Crystal	System	Functional	Remark	Core-level Zn 2p binding-energy shift (relative to its element's mean in the defect-free film) [eV]
InGaZnO₄ quenched into the amorphous state at 270 K ps⁻¹	Zn atom (neighbours O at 1.91, 1.99 and 2.03 Å; H at 1.69 Å; nearest metal In at 3.05 Å; 1.69 Å from the defect) at an O vacancy holding two H (charge +2; as one H on metal and a hydroxyl; the missing O was bonded to 1 In, 1 Ga and 2 Zn; nearest metals Ga at 1.8 Å, Zn at 2.1 Å, In at 2.3 Å, Zn at 2.5 Å and Zn at 3.3 Å)	LAK ΔSCF on r²SCAN geometries	not checked against measurements; a learned potential made the glass; without the cell's charged background, about 0.2 eV higher per unit of positive charge	0.33